Simulation summary

Crystal & Case & Functional & Remark & Result \\
\hline
N(Si)2 dangling-bond defect near the Si(001)/Si$_3$N$_4$ interface & 1.6 Å into the amorphous Si3N4 from interface 1, total charge 0, reaction: N-H → bare N + H in a nearby bond & HISS & one path at one site in one model; the bonds that change differ from those named; not checked against measurements & activation energy of the forward reaction 2.61 eV \\
O dangling bond (backed by two Hf) near the interface of amorphous HfO$_2$ on monolayer WSe$_2$ & 1.5 Å into the amorphous HfO2 from interface 1, total charge 0, reaction: O-H + H′2 → O-H′ + HH′ & HISS & one path at one site in one model; HSE06 and r2SCAN have different tops; not checked against measurements & activation energy of the forward reaction 2.07 eV; barrier height for the reverse reaction 1.99 eV \\
SiO$_2$/Si$_{0.75}$Ge$_{0.25}$(001) interface with the Si$_{0.75}$Ge$_{0.25}$ strained to Si & Si dangling bond (backed by two Si and one Ge, a model of the Pb1 centre) near the interface, 1.0 Å into the Si0.75Ge0.25 from interface 1, total charge 0, reaction: Si-H → H in one of that atom's back bonds & HISS & one path at one site in one model; the same calculation in HSE06 missed its lab check & activation energy of the forward reaction 2.12 eV; barrier height for the reverse reaction 0.12 eV; reaction energy, ΔE 2.00 eV \\
oxygen vacancy near the a-ZrO$_2$/a-Al$_2$O$_3$ interface & 0.9 Å into the amorphous Al2O3 from interface 1, total charge +2, reaction: H in the O vacancy + H on a nearby anion → the vacancy + H2 & HSE06 hybrid DFT & one path at one site in one model; an end point may not be fully relaxed; may include a change elsewhere in the stack; not checked against measurements & activation energy of the forward reaction 0.81 eV \\
vacant O site near the interface of orthorhombic-phase HfO$_2$(100) on amorphous SiO$_2$ & 1.8 Å into the orthorhombic HfO2 from interface 1, total charge +1, reaction: H in the O vacancy → the vacancy + H on a nearby anion & HSE06 hybrid DFT & one path at one site in one model; not checked against measurements & activation energy of the forward reaction 3.09 eV; barrier height for the reverse reaction 0.31 eV; reaction energy, ΔE 2.78 eV \\
Si dangling bond backed by two Si and one Ge near the interface of the HfO$_2$/SiO$_2$ stack on Si$_{0.75}$Ge$_{0.25}$(001) strained to Si & 0.4 Å into the Si0.75Ge0.25 from interface 1, the upper (001) face of Si0.75Ge0.25 against SiO2, total charge 0, reaction: Si• + HCl → Si-Cl + H & RPBE & one path at one site in one model; the released atom ends up bonded, not free; an end point may not be fully relaxed; not checked against measurements & activation energy of the forward reaction 1.10 eV \\
normal Ga–O bond near the Al$_2$O$_3$/GaN interface on the (0001) face & 0.1 Å into the amorphous Al2O3 from interface 1, the Ga face, (0001), of GaN against Al2O3, total charge 0, reaction: among the atoms of Ga-O + HF, a step that breaks Ga-O, Al-F, O-H and Al-F and forms Ga-F, O-H, O-Al and O-Al & r2SCAN meta-GGA & one path at one site in one model; a more direct path may be much lower; not checked against measurements & activation energy of the forward reaction 2.01 eV; barrier height for the reverse reaction 0.69 eV \\
intact Si-O bond near the SiO$_2$/Si interface on the (001) face & 0.7 Å into the amorphous SiO2 from interface 1, total charge 0, reaction: among the atoms of Si-O + HF, a step that breaks F-H and forms Si-F and O-H & r²SCAN+rVV10 & one path at one site in one model; a more direct path may be much lower; the reactants have a lower arrangement; not checked against measurements & activation energy of the forward reaction 0.94 eV \\
dangling bond of N3≡Ga• type near the GaN(0001)/HfO$_2$ interface & 0.7 Å into the GaN from interface 1, the Ga face, (0001), of GaN against HfO2, total charge 0, reaction: Ga-H → bare Ga + H on a nearby anion & HISS & one path at one site in one model; not checked against measurements & activation energy of the forward reaction 2.53 eV \\
regular Si-Si bond near the SiO$_2$/relaxed Si$_{0.5}$Ge$_{0.5}$(001) interface & 0.7 Å into the Si0.5Ge0.5 from interface 2, total charge 0, reaction: Si-Si + H2O → Si-OH + H-Si & HSE06 hybrid DFT & one path at one site in one model; not checked against measurements & activation energy of the forward reaction 1.88 eV; barrier height for the reverse reaction 1.59 eV; reaction energy, ΔE 0.28 eV \\
V_O close to the interface in GeO$_2$/Ge(001) model 2 & 1.5 Å into the Ge from interface 1, total charge +1, reaction: Ge-H-Ge → Ge-Ge + H on a nearby anion & HISS & one path at one site in one model; not checked against measurements & activation energy of the forward reaction 1.04 eV \\
threefold-coordinated C atom on a top-layer Si site (three C neighbors, one dangling bond) near the polar 4H-SiC/SiO$_2$ interface in model 4 & 0.9 Å into the 4H-SiC from interface 1, the Si face, (0001), of 4H-SiC against SiO2, total charge 0, reaction: C-H + NH3 → C-NH2 + H2 & HISS & one path at one site in one model; the bonds that change differ from those named; not checked against measurements & activation energy of the forward reaction 4.02 eV; barrier height for the reverse reaction 3.14 eV; reaction energy, ΔE 0.88 eV \\
an O vacancy near the interface of amorphous Al2O3 on amorphous SiO2 & 1.2 Å into the amorphous Al2O3 from interface 2, total charge +1, reaction: H in the O vacancy → the vacancy + H on a nearby anion & HSE06 hybrid DFT & one path at one site in one model; may include a change elsewhere in the stack; more than one step, with one saddle converged; not checked against measurements & activation energy of the forward reaction 2.60 eV; barrier height for the reverse reaction 1.34 eV \\
an O vacancy near the interface of amorphous Al2O3 on monolayer MoS2 & 2.1 Å into the amorphous Al2O3 from interface 1, total charge 0, reaction: the O vacancy + H2 → 2 H on its cations & HSE06+D3(BJ) & one path at one site in one model; may include a change elsewhere in the stack; not checked against measurements & activation energy of the forward reaction 0.55 eV; barrier height for the reverse reaction 1.53 eV; reaction energy, ΔE -0.98 eV \\
a regular In-O bond near the interface of Al2O3 on cation-terminated In0.5Ga0.5As(001) & 0.5 Å into the amorphous Al2O3 from interface 1, the upper cation-terminated (001) face of In0.5Ga0.5As against Al2O3, total charge 0, reaction: In-O + H2O → In-OH + H-O & r²SCAN+rVV10 & one path at one site in one model; not checked against measurements & activation energy of the forward reaction 0.47 eV \\
oxygen vacancy near the a-La$_2$O$_3$/a-SiO$_2$ interface & 0.3 Å into the amorphous SiO2 from interface 1, total charge +2, reaction: H in the O vacancy + H on a nearby anion → the vacancy + H2 & HSE06 hybrid DFT & one path at one site in one model; the H2 is bound to the site; a doubtful saddle; no saddle lies above both ends; the reactants have a lower arrangement; not checked against measurements & activation energy of the forward reaction 1.86 eV \\